First-principles data

[binary-encounter-Bethe (BEB) theory on Hartree-Fock orbitals with an ωB97M-V threshold] gaseous Pt(PF3), name: (trifluorophosphine)platinum (remark: not checked against measurements; its ionization threshold is unsure; Hartree-Fock's electronic state may differ from DFT's): total cross section for ionization by electron impact at 70 eV = 11.3 Å², total cross section for ionization by electron impact at 100 eV = 11.6 Å², total cross section for ionization by electron impact at 200 eV = 9.94 Å², total cross section for ionization by electron impact at 500 eV = 6.28 Å², total cross section for ionization by electron impact at 1000 eV = 3.92 Å²
[binary-encounter-Bethe (BEB) theory on Hartree-Fock orbitals with an ωB97M-V threshold] gaseous SnCl(NH2), name: amidochlorotin (remark: not checked against measurements): total cross section for ionization by electron impact at 70 eV = 9.80 Å², total cross section for ionization by electron impact at 100 eV = 9.25 Å², total cross section for ionization by electron impact at 200 eV = 7.03 Å², total cross section for ionization by electron impact at 500 eV = 3.98 Å², total cross section for ionization by electron impact at 1000 eV = 2.38 Å²
[binary-encounter-Bethe (BEB) theory on Hartree-Fock orbitals with an ωB97M-V threshold] gaseous SnH2(OMe)2, name: dihydridodimethoxotin (remark: not checked against measurements): total cross section for ionization by electron impact at 70 eV = 13.0 Å², total cross section for ionization by electron impact at 100 eV = 12.8 Å², total cross section for ionization by electron impact at 200 eV = 10.3 Å², total cross section for ionization by electron impact at 500 eV = 6.15 Å², total cross section for ionization by electron impact at 1000 eV = 3.74 Å²
[binary-encounter-Bethe (BEB) theory on Hartree-Fock orbitals with an ωB97M-V threshold] gaseous MoHF3, name: trifluorohydridomolybdenum (remark: not checked against measurements; Hartree-Fock's electronic state may differ from DFT's): total cross section for ionization by electron impact at 70 eV = 6.79 Å², total cross section for ionization by electron impact at 100 eV = 7.22 Å², total cross section for ionization by electron impact at 200 eV = 6.55 Å², total cross section for ionization by electron impact at 500 eV = 4.30 Å², total cross section for ionization by electron impact at 1000 eV = 2.73 Å²
[binary-encounter-Bethe (BEB) theory on Hartree-Fock orbitals with an ωB97M-V threshold] gaseous YCl2(NHMe), name: dichloro(methylamido)yttrium (remark: not checked against measurements; Hartree-Fock's electronic state may differ from DFT's): total cross section for ionization by electron impact at 70 eV = 15.5 Å², total cross section for ionization by electron impact at 100 eV = 15.0 Å², total cross section for ionization by electron impact at 200 eV = 11.8 Å², total cross section for ionization by electron impact at 500 eV = 6.84 Å², total cross section for ionization by electron impact at 1000 eV = 4.12 Å²
[binary-encounter-Bethe (BEB) theory on Hartree-Fock orbitals with an ωB97M-V threshold] gaseous IrO2Br2, name: dibromodioxoiridium (remark: not checked against measurements; its ionization threshold is unsure; Hartree-Fock's electronic state may differ from DFT's): total cross section for ionization by electron impact at 70 eV = 13.6 Å², total cross section for ionization by electron impact at 100 eV = 13.4 Å², total cross section for ionization by electron impact at 200 eV = 10.9 Å², total cross section for ionization by electron impact at 500 eV = 6.53 Å², total cross section for ionization by electron impact at 1000 eV = 4.00 Å²
[binary-encounter-Bethe (BEB) theory on Hartree-Fock orbitals with an ωB97M-V threshold] gaseous SiMe(NCO), name: (isocyanato)(methyl)silicon (remark: not checked against measurements): total cross section for ionization by electron impact at 70 eV = 10.1 Å², total cross section for ionization by electron impact at 100 eV = 9.91 Å², total cross section for ionization by electron impact at 200 eV = 7.94 Å², total cross section for ionization by electron impact at 500 eV = 4.70 Å², total cross section for ionization by electron impact at 1000 eV = 2.86 Å²
[binary-encounter-Bethe (BEB) theory on Hartree-Fock orbitals with an ωB97M-V threshold] gaseous ZnHPh, name: hydrido(phenyl)zinc (remark: not checked against measurements): total cross section for ionization by electron impact at 70 eV = 15.7 Å², total cross section for ionization by electron impact at 100 eV = 15.3 Å², total cross section for ionization by electron impact at 200 eV = 12.4 Å², total cross section for ionization by electron impact at 500 eV = 7.54 Å², total cross section for ionization by electron impact at 1000 eV = 4.69 Å²